First-principles data

wolframite-type nickel molybdate, (001)-oriented surface, 4.9 Å film | HSE06 hybrid DFT (remark: not the ground state) | highest spin moment of any atom 1.682 μB
NiAuBaF₆ (space group C2, No. 5) | HSE06 hybrid DFT | highest spin moment of any atom 1.793 μB
NiSr₂O₃Cl, (100) slab, about 8 Å thick, with Mn for the outermost Ni | optPBE-vdW | highest spin moment of any atom 2.986 μB
Al₂In₄P₃As₃ (space group P3m1, No. 156), neutral phosphorus antisite on the aluminum site (site 1 of 2), 48-atom cell | DFT-LDA | highest spin moment of any atom 0.000 μB